Calculated properties

Formula; Space group; Functional; Highest phonon frequency ω_max [cm^-1]; Highest LO phonon frequency at Γ [cm^-1]; Average phonon frequency [cm^-1]; Debye temperature from the mean phonon frequency [K]; Maximum phonon gap [cm^-1]; ZPE [meV/atom]
strontium magnesium pyrophosphate (SrMgP2O7); P21/c; r2SCAN meta-GGA; 1213; 1213; 490; 939; 177; 91.1